First-principles data

We ran a photodiode's simulation (drift-diffusion, with HSE06's gap and AMSET on r²SCAN's bands) on GeSiO4 in P3121 (wavelength: 193, thickness: 2000, diameter: 80, bias: 5, gap: HSE06, bands: semilocal) (remark: for evenly absorbed light, since the calculation absorbs none) and found that its photodetector bandwidth is 0.45 GHz and its saturation current density J_sat is 73.6 A/cm².
We ran a photodiode's simulation (drift-diffusion, with HSE06's gap and AMSET on r²SCAN's bands) on Ag2ZnSiS4 in Pc and found that its photodetector bandwidth is 7.89 GHz, its bandwidth-efficiency product is 7.89 GHz, its saturation current density J_sat is 352.4 A/cm² and its QE (λ = 193 nm) is 100 %.
We ran a photodiode's simulation (drift-diffusion, with HSE06's gap and AMSET on r²SCAN's bands) on In2HfS3 in P21/m and found that its photodetector bandwidth is 0.68 GHz, its bandwidth-efficiency product is 0.68 GHz, its saturation current density J_sat is 14683.5 A/cm² and its QE (λ = 580 nm) is 100 %.
When DyCsO2 in P63/mmc is calculated with a photodiode's simulation (drift-diffusion, with HSE06's gap and AMSET on r²SCAN's bands), the photodetector bandwidth is 6.92 GHz, the bandwidth-efficiency product is 6.92 GHz, the saturation current density J_sat is 1239.9 A/cm² and the QE (λ = 213 nm) is 100 %.
When Ca2Ge3O8 in C2/m (wavelength: 193, thickness: 2000, diameter: 80, bias: 5, gap: HSE06, bands: semilocal, electron mobility: 50) is calculated with a photodiode's simulation (drift-diffusion from r²SCAN and HSE06, with an input set by hand) (remark: with an input set by hand), the photodetector bandwidth is 4.42 GHz, the QE (λ = 193 nm) is 100 %, the bandwidth-efficiency product is 4.42 GHz and the saturation current density J_sat is 375.3 A/cm².
We ran a photodiode's simulation (drift-diffusion, with HSE06's gap and AMSET on r²SCAN's bands) on alpha-Al2O3 (remark: for evenly absorbed light, since the calculation absorbs none) and found that its photodetector bandwidth is 3.04 GHz and its saturation current density J_sat is 758.6 A/cm².
We ran a photodiode's simulation (drift-diffusion, with HSE06's gap and AMSET on r²SCAN's bands) on AgTlSe in Pnma and found that its photodetector bandwidth is 2.68 GHz, its bandwidth-efficiency product is 2.68 GHz, its saturation current density J_sat is 488.9 A/cm² and its QE (λ = 355 nm) is 100 %.
When NbS2Cl2 in C2/m is calculated with a photodiode's simulation (drift-diffusion, with HSE06's gap and AMSET on r²SCAN's bands), the photodetector bandwidth is 0.62 GHz, the bandwidth-efficiency product is 0.62 GHz, the saturation current density J_sat is 23.0 A/cm² and the QE (λ = 355 nm) is 100 %.
We ran a photodiode's simulation (drift-diffusion, with HSE06's gap and AMSET on r²SCAN's bands) on PbBa2O3 in P-1 (remark: for evenly absorbed light, since the calculation absorbs none) and found that its photodetector bandwidth is 0.25 GHz and its saturation current density J_sat is 70.6 A/cm².
When GaInCuAgTe4 in I-4 is calculated with a photodiode's simulation (drift-diffusion, with HSE06's gap and AMSET on r²SCAN's bands), the photodetector bandwidth is 10.14 GHz, the bandwidth-efficiency product is 10.14 GHz, the saturation current density J_sat is 1326.3 A/cm² and the QE (λ = 355 nm) is 100 %.
We ran a photodiode's simulation (drift-diffusion, with HSE06's gap and AMSET on r²SCAN's bands) on Ag5BiO4 in P21/c and found that its photodetector bandwidth is 0.17 GHz, its bandwidth-efficiency product is 0.17 GHz, its saturation current density J_sat is 11.2 A/cm² and its QE (λ = 248 nm) is 100 %.
We ran a photodiode's simulation (drift-diffusion, with HSE06's gap and AMSET on r²SCAN's bands) on MgBa2O3 in C2/c and found that its photodetector bandwidth is 1.41 GHz, its bandwidth-efficiency product is 1.41 GHz, its saturation current density J_sat is 331.4 A/cm² and its QE (λ = 213 nm) is 100 %.
When scheelite-type TcNaO4 in I41/a is calculated with a photodiode's simulation (drift-diffusion, with HSE06's gap and AMSET on r²SCAN's bands), the photodetector bandwidth is 0.43 GHz, the bandwidth-efficiency product is 0.43 GHz, the saturation current density J_sat is 37.3 A/cm² and the QE (λ = 193 nm) is 100 %.
We ran a photodiode's simulation (drift-diffusion, with HSE06's gap and carriers and r²SCAN's spectrum) on wurtzite-derived orthorhombic SnZnN2 in Pna21 (wavelength: 248, thickness: 2000, diameter: 80, bias: 5, gap: HSE06, bands: hse06) and found that its photodetector bandwidth is 10.79 GHz, its QE (λ = 248 nm) is 100 %, its bandwidth-efficiency product is 10.79 GHz and its saturation current density J_sat is 1329.7 A/cm².
We ran a photodiode's simulation (drift-diffusion, with HSE06's gap and AMSET on r²SCAN's bands) on gamma-orthorhombic B (remark: for evenly absorbed light, since the calculation absorbs none) and found that its photodetector bandwidth is 57.00 GHz and its saturation current density J_sat is 15631.2 A/cm².
When MoLa2O6 in I41/acd is calculated with a photodiode's simulation (drift-diffusion, with HSE06's gap and AMSET on r²SCAN's bands), the photodetector bandwidth is 0.24 GHz, the bandwidth-efficiency product is 0.24 GHz, the saturation current density J_sat is 23.8 A/cm² and the QE (λ = 248 nm) is 100 %.
We ran a photodiode's simulation (drift-diffusion, with G0W0's gap and AMSET on r²SCAN's bands) on GaScO3 in P63cm (wavelength: 193, thickness: 2000, diameter: 50, bias: 3, gap: G0W0, bands: semilocal) and found that its photodetector bandwidth is 9.18 GHz, its QE (λ = 193 nm) is 100 %, its bandwidth-efficiency product is 9.18 GHz and its saturation current density J_sat is 1013.5 A/cm².
When PtLaI in P-3m1 is calculated with a photodiode's simulation (drift-diffusion, with HSE06's gap and AMSET on r²SCAN's bands), the photodetector bandwidth is 0.66 GHz, the bandwidth-efficiency product is 0.66 GHz, the saturation current density J_sat is 73.4 A/cm² and the QE (λ = 530 nm) is 100 %.
We ran a photodiode's simulation (drift-diffusion from r²SCAN and HSE06, with an input set by hand) on chalcopyrite AgAlSe2 in I-42d (wavelength: 355, thickness: 2000, diameter: 50, bias: 3, gap: HSE06, bands: semilocal, hole mobility: 310) (remark: with an input set by hand) and found that its photodetector bandwidth is 11.25 GHz, its QE (λ = 355 nm) is 100 %, its bandwidth-efficiency product is 11.25 GHz and its saturation current density J_sat is 475.4 A/cm².
When ScSbTe3 in R3m is calculated with a photodiode's simulation (drift-diffusion, with HSE06's gap and carriers and r²SCAN+rVV10's spectrum), the photodetector bandwidth is 5.71 GHz, the bandwidth-efficiency product is 5.71 GHz, the saturation current density J_sat is 964.8 A/cm² and the QE (λ = 850 nm) is 100 %.
When orthorhombic ZnSiN2 (wavelength: 248, thickness: 2000, diameter: 80, bias: 5, gap: HSE06, bands: semilocal, electron mobility: 10000) is calculated with a photodiode's simulation (drift-diffusion from r²SCAN and HSE06, with an input set by hand) (remark: with an input set by hand; for evenly absorbed light, since the calculation absorbs none), the photodetector bandwidth is 4.56 GHz and the saturation current density J_sat is 708.3 A/cm².
When CdCa2Sb2 in Pnma (wavelength: 430, thickness: 400, diameter: 20, bias: 0.8, gap: HSE06, bands: semilocal, shift: 0.38) is calculated with a photodiode's simulation (drift-diffusion from r²SCAN and HSE06, with an input set by hand) (remark: with an input set by hand), the photodetector bandwidth is 15.01 GHz, the QE (λ = 430 nm) is 100 %, the bandwidth-efficiency product is 15.01 GHz and the saturation current density J_sat is 2760.3 A/cm².
We ran a photodiode's simulation (drift-diffusion, with HSE06's gap and AMSET on r²SCAN's bands) on CaCN2 in R-3m and found that its photodetector bandwidth is 2.36 GHz, its bandwidth-efficiency product is 2.36 GHz, its saturation current density J_sat is 124.75 A/cm² and its QE (λ = 193 nm) is 100 %.
When Ga2Sr2S5 in Pbca is calculated with a photodiode's simulation (drift-diffusion, with HSE06's gap and AMSET on r²SCAN's bands) (remark: for evenly absorbed light, since the calculation absorbs none), the photodetector bandwidth is 0.83 GHz and the saturation current density J_sat is 219.8 A/cm².
When PbS2 in R-3m is calculated with a photodiode's simulation (drift-diffusion, with HSE06's gap and AMSET on r²SCAN's bands), the photodetector bandwidth is 3.84 GHz, the bandwidth-efficiency product is 3.84 GHz, the saturation current density J_sat is 464.9 A/cm² and the QE (λ = 355 nm) is 100 %.
We ran a photodiode's simulation (drift-diffusion, with HSE06's gap and AMSET on r²SCAN's bands) on AgIn5Te8 in P-42m and found that its photodetector bandwidth is 12.14 GHz, its bandwidth-efficiency product is 12.14 GHz, its saturation current density J_sat is 882.4 A/cm² and its QE (λ = 670 nm) is 100 %.
When SrYAgS3 in C2/m is calculated with a photodiode's simulation (drift-diffusion, with HSE06's gap and carriers and r²SCAN+rVV10's spectrum) (remark: for evenly absorbed light, since the calculation absorbs none), the photodetector bandwidth is 2.71 GHz and the saturation current density J_sat is 666.7 A/cm².
When MgAg2GeTe4 in I-42m (wavelength: 780, thickness: 2000, diameter: 20, bias: 3, gap: HSE06, bands: hse06) is calculated with a photodiode's simulation (drift-diffusion, with HSE06's gap and carriers and r²SCAN+rVV10's spectrum), the photodetector bandwidth is 18.68 GHz, the QE (λ = 780 nm) is 100 %, the bandwidth-efficiency product is 18.68 GHz and the saturation current density J_sat is 1023.5 A/cm².
We ran a photodiode's simulation (drift-diffusion, with HSE06's gap and AMSET on r²SCAN's bands) on Mg3(BO3)2 in Pnnm (remark: for evenly absorbed light, since the calculation absorbs none) and found that its photodetector bandwidth is 0.88 GHz and its saturation current density J_sat is 197.3 A/cm².
We ran a photodiode's simulation (drift-diffusion, with HSE06's gap and AMSET on r²SCAN's bands) on Y3Si6N11 in P4bm and found that its photodetector bandwidth is 0.73 GHz, its bandwidth-efficiency product is 0.73 GHz, its saturation current density J_sat is 65.4 A/cm² and its QE (λ = 193 nm) is 100 %.
When Cd2AgBO4 in I-42m (wavelength: 355, thickness: 2000, diameter: 50, bias: 3, gap: HSE06, bands: semilocal, electron mobility: 174) is calculated with a photodiode's simulation (drift-diffusion from r²SCAN and HSE06, with an input set by hand) (remark: with an input set by hand), the photodetector bandwidth is 6.05 GHz, the QE (λ = 355 nm) is 100 %, the bandwidth-efficiency product is 6.05 GHz and the saturation current density J_sat is 309.4 A/cm².
We ran a photodiode's simulation (drift-diffusion, with HSE06's gap and AMSET on r²SCAN's bands) on In2BaI6 in R3 (wavelength: 400, thickness: 2000, diameter: 80, bias: 5, gap: HSE06, bands: semilocal) and found that its photodetector bandwidth is 0.15 GHz, its QE (λ = 400 nm) is 100 %, its bandwidth-efficiency product is 0.15 GHz and its saturation current density J_sat is 6.5 A/cm².